| Crystal | Symmetry | Case | Method | Remark | Result |
|---|---|---|---|---|---|
| diamond-cubic Ge | Fd-3m | N on Ge's site, charge -1, no free-carrier scattering, 1e20 defects/cm³ | PBEsol (partly with r2SCAN force constants) + T-matrix and Boltzmann transport | the same calculation in r2SCAN missed its lab check on dopants that give free carriers; from a small supercell, whose images affect the defect strongly; the host's gap nearly or wholly closes in this functional; the force constants are rough | average phonon-defect scattering rate at 0.5 THz due to force-constant changes only 0.043 ns⁻¹; average phonon-defect scattering rate at 1 THz due to force-constant changes only 0.73 ns⁻¹; average phonon-defect scattering rate at 1.5 THz due to force-constant changes only 5.1 ns⁻¹; average phonon-defect scattering rate at 2 THz due to force-constant changes only 23 ns⁻¹; average phonon-defect scattering rate at 3 THz due to force-constant changes only 21 ns⁻¹; average phonon-defect scattering rate at 4 THz due to force-constant changes only 40 ns⁻¹ |
| SiH<sub>3</sub>I* dissociation to SiH<sub>2</sub>I* + H* on Si-terminated PtSi(011) (cell axes ordered b < a < c) | - | - | harmonic transition-state theory on r2SCAN+rVV10//rev-vdW-DF2 | the same calculation in rev-vdW-DF2 missed its lab check on barriers | log10(k<sub>1</sub>/s⁻¹), forward step, T = 200 °C 8.4; log10(k<sub>1</sub>/s⁻¹), forward step, T = 300 °C 9.0; log10(k<sub>1</sub>/s⁻¹), forward step, T = 400 °C 9.5; 300 °C reverse rate constant per site at unit coverages, log10(k/s⁻¹) -3.8; log10 γ at 300 °C, γ = reaction probability per gas-surface collision -2.0 |
| N on O's site in amorphous In-Ga-Zn oxide (In:Ga:Zn = 4:2:3) | - | at an O site originally bonded to Ga at 1.85 Å, Zn at 1.87 Å, In at 2.14 Å | DD-PBE0 | a learned potential made the glass; not checked against measurements, and a related check on crystals missed; a single hole may be bound too weakly; one site in one model | defect correlation energy U_eff 0.22 eV |
| wurtzite Al<sub>0.83</sub>Sc<sub>0.17</sub>N with 8.33% In on the cation sublattice | - | stress-free, one quasi-random Al36Sc8In4N48 cell, single domain | HSE06 | not checked against measurements | e33 1.84 C m⁻²; e31 -0.65 C m⁻²; e15 -0.31 C m⁻²; e<sub>31</sub>,f -1.45 C m⁻² |
| 4H-SiC | P6<sub>3</sub>mc, no. 186 | point defect Fe<sub>Si</sub>, 4H polytype, hexagonal (h) Si site, charge -1, 5 unpaired electrons, no free-carrier scattering, 1e20 defects/cm³ | PBEsol (partly with r2SCAN force constants) + T-matrix and Boltzmann transport | the same calculation in r2SCAN missed its lab check on dopants that give free carriers; the defect's scattering is probably a little low; leaves out scattering by the defect's spin or reorientation | average phonon-defect scattering rate at 2 THz 0.18 ns⁻¹; average phonon-defect scattering rate at 3 THz 1.2 ns⁻¹; average phonon-defect scattering rate at 4 THz 6.4 ns⁻¹; average phonon-defect scattering rate at 6 THz 230 ns⁻¹; average phonon-defect scattering rate at 8 THz 99 ns⁻¹; average phonon-defect scattering rate at 12 THz 83 ns⁻¹ |
| thermal ALD of rhodium films on Rh(111) from RhH(PF<sub>3</sub>)<sub>4</sub>, with O<sub>3</sub> as the second reactant | - | doses: 10 Pa for 2 s then 100 Pa for 10 s, with 5 s purges | a mean-field microkinetic model on rev-vdW-DF2 (worse than guessing on published processes) | this model missed its lab check; self-limited growth; the precursor alone deposits more if its residues can form a compound; growth that counts as self-limited may still rise with the dose | net number of Rh atoms deposited per unit area per cycle at 200 °C 11 atoms/nm² |
| hydroxyl-covered wurtzite-type ZnO(0001) bearing 5.6 bridge-bonded OH groups per square nanometer | - | Zr atom (in C6H18N3Zr; bonded to 3 N, and to 2 O of the surface) of the adsorbed product of the step O-H* + Zr(NMe2)4 → O-Zr(NMe2)3* + HNMe2, coverage 0.92 per nm² | PBEsol ΔSCF on r2SCAN+rVV10 geometries | its lab check passed, but had no case like this; the slab has an unscreened polarization field; the slab's own field lowers the top's lines by roughly 0.2 eV against the substrate's; its calibration, in a metal, may not carry over; the product may have lower forms; less sure for a transition metal in a compound | Zr 3d5/2 core-level binding energy (CLBE, from the surface's pre-adsorption vacuum level, aligned to one measured peak) 183.51 eV |
| beta-Si3N4 | P63/m | C on N's site next to interstitial O, charge 0, spin 1/2, on the N site with 3 Si at a mean 1.74 Å, about Cs symmetry, nucleus: N with 3 Si at 1.73 to 1.75 Å, 3.38 Å from the atom with the most spin, mean of 2 alike | HSE06 | - | p-projected spin magnetization within the atom's PAW sphere 0.011 electrons |
| gaseous isopropoxodimethylaluminium dimer ([AlMe2(OiPr)]2) | - | O atom (bonded to C and 2 Al; one of 2 alike), isolated molecule | RPBE ΔSCF on r2SCAN+rVV10 geometries | its lab check passed, but lacked some of these elements | O 1s XPS binding energy on the vacuum scale with single-line experimental calibration 537.62 eV; O 1s core-level shift with respect to O bound to 2 H atoms in gaseous H<sub>2</sub>O -2.28 eV |
| the aqueous cleavage of the Si-O bond of Si(OH)2F-OSiH3 (a cluster model of SiO2) by water (helped by ethylenediamine) | - | 3 further explicit waters, etchant at 1 mol/L, an alternative to the lowest path found, associative path | LC-ωPBE-D3(BJ)/SMD//B3LYP-D4 | this method missed its lab check | ΔG‡(25 °C, largest rise from reactants or any earlier minimum) 49.4 kJ/mol |
| non-crystalline Al<sub>2</sub>O<sub>3</sub> with 7.2 surface OH groups per square nanometer | - | tetrakis(dimethylamido)molybdenum adsorbed on a full inhibitor layer of acetylacetone (enol) (bound by Hacac + OH* → C5H7O2* + H2O; 3.6 per nm²), 1.11 nm² cell | optB88-vdW//r2SCAN+rVV10 | not checked against measurements; one patch of a glass that a learned potential made; the slab has a lower form | energy change on adsorption of the intact molecule (negative if bound) -0.89 eV |
| H-terminated Si(111) (one H per surface Si atom) | - | etch step (*Si)GeH2(OH) → *SiH + GeH(OH)(g) (GeH(OH) leaving), 1.15 nm² cell | rev-vdW-DF2//r2SCAN+rVV10 | not checked against measurements | reaction energy (to the adsorbed products, before desorption) 0.92 eV |
| gaseous MoBr4 | - | name: molybdenum tetrabromide | binary-encounter-Bethe (BEB) theory on Hartree-Fock orbitals with an ωB97M-V threshold | not checked against measurements; its ionization threshold is unsure; Hartree-Fock's electronic state may differ from DFT's | electron-impact total ionization cross section (TICS) at 10 eV 0.223 Å²; electron-impact total ionization cross section (TICS) at 12 eV 0.708 Å²; electron-impact total ionization cross section (TICS) at 15 eV 3.35 Å²; electron-impact total ionization cross section (TICS) at 20 eV 8.43 Å²; electron-impact total ionization cross section (TICS) at 30 eV 14.4 Å²; electron-impact total ionization cross section (TICS) at 50 eV 18.6 Å² |
| gaseous Al(CH3)2Cl | - | 10 Pa in 100 Pa of N2 | unimolecular rate theory on ωB97M-V//PBE0-D3(BJ) | this method missed its lab check on main-group rates; faster routes may be missing | lg(k<sub>upper</sub> / s⁻¹) at 100 °C, one-step unimolecular decomposition, sum over channels -34.2; lg(k<sub>upper</sub> / s⁻¹) at 200 °C, one-step unimolecular decomposition, sum over channels -21.8; lg(k<sub>upper</sub> / s⁻¹) at 300 °C, one-step unimolecular decomposition, sum over channels -14.7; lg(k<sub>upper</sub> / s⁻¹) at 400 °C, one-step unimolecular decomposition, sum over channels -9.9; minimum possible temperature for the overall single-step unimolecular decomposition rate to reach 0.01 s⁻¹ 675 °C |
| gas-phase reaction MoO2(OH)2 → MoO2(OH) + OH | - | - | a collision-limit estimate on r2SCAN-D4//PBE0-D3(BJ) | not checked against measurements | upper bound on log10(k∞/s⁻¹) at 200 °C -31.8; upper bound on log10(k∞/s⁻¹) at 300 °C -23.0; upper bound on log10(k∞/s⁻¹) at 400 °C -16.9 |
| polar orthorhombic (Pca21) ZrO2 with Ga on 3.12% of the cation sites and F on 1.56% of the anion sites | - | stress-free, one quasi-random Zr31GaO63F cell, lowest unconstrained path found for polarization reversal in 32 formula units | LDA | not checked against measurements | polarization switching barrier 30.7 meV per formula unit |
| PH<sub>3</sub> on the fluorinated rutile SnO<sub>2</sub>(110) surface carrying 4.7 terminal and 4.7 bridging F atoms per nm² | - | coverage 0.78 per nm², intact | r2SCAN+rVV10 | at best metastable, as a reacted form is lower in r2SCAN+rVV10 | surface preparation energy (distortion to the adsorption geometry) 0.05 eV; E<sub>def</sub>(adsorbate) 0.04 eV; interaction energy between the distorted adsorbate and distorted surface -0.50 eV; E<sub>ads</sub>,nl (nonlocal dispersion part of the adsorption energy) -0.15 eV; zero-point energy change upon adsorption (ΔZPE) 0.05 eV; harmonic wavenumber of the highest-frequency adsorbate mode 2477 cm⁻¹ |
| clean Mo(110) | - | C atom (in C6H6N; bonded to N and 2 C, and to Mo of the surface) of the adsorbed product of the step aniline → NHPh* + H* (aniline dissociates at a bond to H), coverage 0.89 per nm² | r2SCAN ΔSCF on r2SCAN+rVV10 geometries | its lab check passed, but had no case like this; the product may have lower forms | C 1s core-level binding energy (CLBE, Fermi-level reference, aligned to one measured peak) 285.22 eV |
| α-quartz SiO2 | P3221 | Nb on Si's site, net spin 1 μB at charge 0 and 2 μB at charge -1 | HSE06 + one-dimensional multiphonon theory | other routes probably dominate; such values missed their lab check badly, and real capture can be far faster | direct MPE electron capture cross section at 300 K (initial charge 0) 6.8e-19 cm²; direct MPE electron capture cross section at 150 K (initial charge 0) 1.1e-18 cm²; direct MPE electron capture cross section at 450 K (initial charge 0) 5e-19 cm²; direct multiphonon rate coefficient for electron capture at T = 300 K into the defect with initial charge q = 0 1.1e-11 cm³/s; local Arrhenius activation energy of the electron-capture cross-section σ<sub>n</sub> at about 300 K, trap charge 0 before capture -0.02 eV |
| AlN (aluminum nitride) | - | point defect O<sub>i</sub>, charge +1, 1 unpaired electron | PBEsol | - | 2nd shortest O-N interatomic distance around O 2.49 Å; k<sub>stretch</sub>(O–N) for the 2nd closest N atom to O 3.6 eV/Å² |
| supported In_5 cluster on Ru(0001) with a quarter-monolayer (2×2) adlayer of hcp-site O | - | lowest form found, unreacted with the surface | PBEsol | the same calculation in r2SCAN+rVV10 missed its lab check | energy gain per atom on clustering of isolated adatoms (positive if clustering is favorable) 0.12 eV; detachment energy of one atom to an isolated adatom 0.16 eV; average binding energy per atom of the supported cluster, free-atom reference (positive = bound) 3.22 eV; E<sub>frag</sub> (3 + 2 atoms, fragments adsorbed) -0.07 eV |
| sinoite (Si<sub>2</sub>ON<sub>2</sub>) | - | point defect Nb<sub>Si</sub> | DD-RSH-CAM | less sure for a partly filled d or f shell; the carriers may be the host's own; a charge may not be stable; the host's gap may be too wide; this method missed its lab check | (-3/-2) triple acceptor level above the valence band 7.62 eV; (-3/-2) triple acceptor level below the conduction band 0.49 eV |
| GaAs (gallium arsenide) | - | point defect As<sub>Ga</sub>, charge +1, spin 1/2, about Td symmetry | DD-PBE0 on HSE06 geometries | - | total arsenic spin population 0.84 electrons; total gallium spin population 0.16 electrons |
| a-InGaZnO (In:Ga:Zn = 2:3:1) | - | Ga atom (bonded to 4 O; 2.55 Å from the defect) at interstitial H (charge +1; as a hydroxyl; nearest metals Ga at 2.6 Å, In at 2.6 Å, Ga at 2.7 Å, In at 2.8 Å and In at 3.0 Å) | HSE06 on r2SCAN geometries | such values missed their lab check; a learned potential made the glass | ⁷¹Ga QCC (C_Q) -25.6 MHz |